crystal, symmetry, system, theory, a [Å], c [Å], ⟨d⟩ from the doped site to its 6 NNs [Å]
Hf₅TiN₆, P4/mmm, "Zr replacing Hf (Zr(Hf)) (site 1 of 3), 20% Zr", r²SCAN, 3.172, 13.51, 2.270